Compound	Case	Method	Remark	IR intensity gained per cell (single-line equivalent at equal height) [km/mol]
Si(001)-(2×1):H surface (termination intact outside the sites involved)	gain peak (mostly the symmetric Si-H stretch of SiH3 bonded to Ge) in the infrared difference spectrum (after less before, reacting groups only, field normal to the surface, 20 cm-1 line width) of the step Si2H6(g) → SiH3* + SiH3* (at neighbouring atoms of two dimers in one row (bare Ge and bare Ge)), 2.4 nm² supercell	r2SCAN+rVV10	not checked against measurements; this method's intensities are noisy on Si and Ge, and weak ones by twofold or more; the product may have lower forms	34
alpha-cristobalite SiO₂ (101) surface carrying 4.9 × 10¹⁴ single silanols/cm²	gain peak (mostly the antisymmetric Si-O stretch of O bonded to two Si) in the infrared difference spectrum (after less before, reacting groups only, field normal to the surface, 20 cm-1 line width) of the step O-H* + SiMe2(NMe2)2 → O-SiMe2(NMe2)* + HNMe2, 1.6 nm² supercell	r2SCAN+rVV10	not checked against measurements; the product may have lower forms	300